Simulation summary

Formula, Space group, Functional, Centre wavenumber of the strongest Raman band [cm-1], Area fraction of the most intense Raman line in per cent, Absolute Raman scattering efficiency of the strongest line [×10⁻⁹ per cm per sr], Combined scattering efficiency of all Raman-active modes [×10⁻⁹ per cm per sr], Average electronic dielectric constant
Sr2(CN2)Cl2, No. 12, r²SCAN, 283, 33, 85, 250, 2.95